Calculated properties

Ca2HfTaN4 (space group P2/m) | MACE-MPA-0 (machine-learned potential) (remark: without LO-TO splitting) | highest zone-center phonon frequency 584 cm⁻¹
In2PdNi (space group P4/mmm), shear strain of +6.75% between the [001] and [100] directions | GGA-PBEsol | density of states within about 0.2 eV of the Fermi level 0.401 states/eV per atom | mean Fermi velocity 7.824 10⁵ m/s | energy relative to the unstrained cell 14.64 meV/atom | shear stress 4.434 GPa
K2PdBr4 (space group I4/mmm) | GGA-PBEsol | formation energy -1.29 eV per atom [experiment: K2PdBr4 (P4/mmm): formation enthalpy = -908.8 kJ/mol]
ZrMoS4 (space group Cm) | HISS (remark: doubtful) | theoretical smallest direct gap 0.479 eV
In2BP3 (space group I-4m2) | PET-MAD-S 1.6 (machine-learned potential) | volume 20.3 Å³ per atom
SrHOI (space group P63mc) | MACE-MPA-0 (machine-learned potential) | lowest optical phonon at the zone centre (negative if imaginary) 25.32 cm⁻¹
Nb3W2Mo2 (space group R-3m) | r²SCAN | resistivity from phonons at 300 K (in the basal plane) 5.435 μΩ cm | resistivity from phonons at 300 K (along c) 6.247 μΩ cm | electron-phonon coupling constant λ 0.259 | electrons' mean free path at 300 K 15.89 nm
Ba2TaO4 (space group I4/mmm), at a pressure of 4 GPa | r²SCAN | lowest optical phonon at the zone centre (negative if imaginary) 97.93 cm⁻¹
YV2Ge2 (space group I4/mmm) | HSE | bulk modulus 135 GPa
wurtzite GaAs | GGA-PBEsol | lowest optical phonon at the zone centre (negative if imaginary) 52.93 cm⁻¹
CsLiZnF6 (space group P312) | PET-MAD-S 1.6 (machine-learned potential) | elastic constant C44 11.79 GPa | Poisson's ratio (Hill average) 0.305 | longitudinal speed of sound in a polycrystal 3.178 km/s | transverse speed of sound in a polycrystal 1.683 km/s | elastic Debye temperature 219.7 K
ZrNiSi4 (space group R-3m) | GGA-PBEsol | elastic constant C44 97.91 GPa | Drude plasma energy (mean over directions) 3.145 eV | resistivity times mean free path, ρλ (mean over directions) 26.38 10⁻¹⁶ Ω m² | resistivity times mean free path, ρλ (in the basal plane) 36.56 10⁻¹⁶ Ω m² | Poisson's ratio (Hill average) 0.273 | longitudinal speed of sound in a polycrystal 7.174 km/s
Cs3RbCu2P2 (space group Pm), -2.4% biaxial strain in the (100) plane | r²SCAN | lowest optical phonon at the zone centre (negative if imaginary) 39.76 cm⁻¹
Ti3Nb3Al2C4 (space group P3m1) | GGA-PBEsol (remark: without LO-TO splitting) | highest zone-center phonon frequency 670 cm⁻¹
Mo2Ge (space group P4/nmm) | DFT-LDA | volume 15.0 Å³ per atom
ZrMnZn4 (space group F-43m) | MACE-MPA-0 (machine-learned potential) | lowest optical phonon at the zone centre (negative if imaginary) 67.51 cm⁻¹